First-principles data

Al₅SiAs₄ (I-4)
functional: DFT (r2SCAN)
shear modulus G: 25 GPa
E: 67 GPa

BaSrF4 (I41/amd)
functional: DFT (r2SCAN)
bulk modulus B: 67 GPa

HgGaGeSi₄As₃ (P1)
functional: r²SCAN+rVV10
net spin moment: 0.0 μB per atom

DyTaON₂ (Pna2₁), gap: HSE06, wavelength: 193, period: 100, width: 30, height: 150
functional: an index that was given by hand
remark: a lower bound, with an index that was given by hand
wire grid polarizer contrast ratio at 193 nm: 64.4 dB

KIrO₂ (P6₃/mmc), (0001) face
functional: DFT (r2SCAN)
γ_surf: 0.8 J m⁻²

Nd₃Ni₂Sb₃O₁₄ (C2), temperature: 300
functional: r²SCAN+U
r2SCAN+U BTE 4ph share of heat-carrying phonon scattering at T = 300 K: 4.8 %
thermal-conductivity-weighted median phonon mean free path Λ_50 at 300 K (Boltzmann transport, r2SCAN with Hubbard U): 69.2 nm

ZnInSbTe (Cc)
functional: hybrid DFT (HSE06)
theoretical smallest direct gap: 1.08 eV

Ta₄Co₄AlGe₃ (P-43m), double counting: fixed, bands: r2scan, kelvin: 600, wavelength: 5000
functional: r²SCAN+DMFT at 600 K with a fixed double counting
band gap in the paramagnetic state (DMFT optics): 0.0 eV
R(5000 nm) from DMFT: 84 %
absorption coefficient at a wavelength of 5000 nm from dynamical mean-field theory: 20.5 per μm
DMFT optical spectral weight below 0.5 eV relative to band theory: 94 %
flat-surface solar absorptivity calculated by DMFT: 54 %
DMFT luminous transmittance of a 10 nm thick metallic film: 19 %

zinc-blende BeS (F-43m)
functional: r²SCAN+rVV10
formation energy per atom: -1.2 eV/atom
lab value: formation enthalpy -56.1 kcal/mol (sphalerite, powder)

Hf₄TiSn₃O₁₆ (P1)
functional: DFT (r2SCAN)
calculated density: 8.03 g/cm³
E_compound − E_competing phases: 34 meV/atom
cohesive energy: 6.54 eV/atom

RbSn₃Sb₃ (Pnma), temperature: 900, bands: hse06, carriers: electrons, doping: 19
functional: r²SCAN's bands fitted to HSE06's (with spin-orbit coupling)
SOC-included HSE06 gap of the input bands: 0.82 eV

TlAlO₃ (P6₃/mmc)
functional: hybrid DFT (HSE06)
theoretical E_gap: 2.3 eV

In₁₆O₁₇ (Cm), (112) face
functional: DFT (r2SCAN)
γ_surf: 0.7 J m⁻²

CdZnO₂ (Pmc2₁), (120) face
functional: DFT (r2SCAN)
γ_surf: 0.9 J m⁻²

PoSe₃ (P-3m1)
functional: optB86b-vdW
calculated density: 6.76 g/cm³

PbFCl-type BaHCl
functional: r²SCAN+rVV10
net spin moment: 0.0 μB per atom

Ga4BiSb3 (I-42m), (110) surface
functional: DFT (r2SCAN)
γ_surf: 0.5 J m⁻²

LiAl2C2 (P-3m1)
functional: DFT (PBEsol)
net spin moment: 0.0 μB per atom

Ti4ON3 (Pm-3m)
functional: DFT (r2SCAN)
transparency bandwidth above the lowest plasmon energy: 0.00 eV
width of the photon-energy range with indefinite permittivity: 0.00 eV
CIELAB chroma: 19
L*: 92
a* value: -2
colour coordinate b*: 19

trigonal BaSi₂
functional: PBEsol with the coupling to phonons
linear specific heat coefficient: 3.39 mJ/(mol K²)

TlPb2LaSnSe4S (R3m), (0001) surface
functional: DFT (r2SCAN)
γ_surf: 0.2 J m⁻²

InMoS₂ (R-3m), spin-orbit: if heavy
functional: DFT (r2SCAN)
electrical resistivity of a square nanowire 8 nm wide at 300 K (r2SCAN, with any SOC correction): 57.5 micro-ohm cm

(C2H6)(CH4)(HCl)2(PCl2F) (P1), (001) surface
functional: r²SCAN+rVV10
γ_surf: 0.1 J m⁻²

Ba₂OSe (P4/nmm)
functional: r²SCAN+rVV10
net spin moment: 0.0 μB per atom

BaPbLa₂Ga₂O₈ (P-1)
functional: DFT (r2SCAN)
formation energy per atom: -2.7 eV/atom

LiScRhSb (F-43m)
functional: DFT (PBEsol)
formation energy per atom: -0.9 eV/atom

LuPd₂Ag₂ (Cmmm)
functional: DFT (PBEsol)
formation energy per atom: -0.6 eV/atom

CaMg₄SnBi₂ (R-3m), (0001) face
functional: DFT (r2SCAN)
γ_surf: 0.5 J m⁻²

Hg3W4Mo2Se12 (C2/m), temperature: 300
functional: Boltzmann equation in r²SCAN+rVV10
κ_l,avg (300 K, phonon BTE, r2SCAN): 7.14 W m⁻¹ K⁻¹
smallest principal value of the lattice thermal conductivity tensor at 300 K from the Boltzmann transport equation with r²SCAN: 0.20 W m⁻¹ K⁻¹
r2SCAN Boltzmann-transport lattice thermal conductivity anisotropy (highest/lowest direction) at 300 K: 52.67
mean relative phonon linewidth at 300 K (BTE, r2SCAN): 5.80 %
proportion of κ_L due to wave-like phonon tunnelling at 300 K (Boltzmann equation, r2SCAN): 1.00 %

Hf₆CO (P-31c)
functional: DFT (r2SCAN)
atomic volume: 18 Å³/atom

SnTa₂O₆ (P-31m), (0001) face
functional: r²SCAN+rVV10
γ_surf: 0.2 J m⁻²

Lu₄C₃ (I-43d)
functional: r²SCAN+rVV10
shear modulus G: 49 GPa
E: 127 GPa